Task: estimate the r2SCAN+rVV10 result for initially bare α-Al2O3(1-102), after replacing 6.6 O per nm² by 2 F each (1.22 nm² cell) (remark: a rebuilt layer, which a real surface needn't reach).
Answer: E_v of the slab's upper half relative to E_vac -9.29 eV and conduction band minimum of the slab's upper half relative to vacuum -3.08 eV

Q: What does r2SCAN+rVV10 give for the 4H-SiC(000-1) surface with every top-layer C capped by one H, after 6.1 H per nm² are exchanged for Br (0.98 nm² cell) (remark: on the hexagonally stacked one of this polytype's two terraces; this method missed its lab check on level shifts)?
A: The E_v of the slab's upper half relative to E_vac is -5.75 eV and the conduction band minimum of the slab's upper half relative to vacuum is -3.01 eV.

Q: What does HSE06//r2SCAN+rVV10 give for GaN(0001), with three F for every four top Ga atoms, after adsorbing 1.0 HF per nm² (1.05 nm² cell) (remark: the polar slab has an unscreened field)?
A: The E_v of the slab's upper half relative to E_vac is -8.32 eV and the conduction band minimum of the slab's upper half relative to vacuum is -4.32 eV.

Q: What does r2SCAN+rVV10 give for germanium (111), monolayer hydrogen-terminated (one H per top Ge atom), after 0.8 H per nm² are replaced by chlorine (1.25 nm² cell) (remark: this method missed its lab check on level shifts)?
A: The E_v of the slab's upper half relative to E_vac is -4.84 eV and the conduction band minimum of the slab's upper half relative to vacuum is -4.04 eV.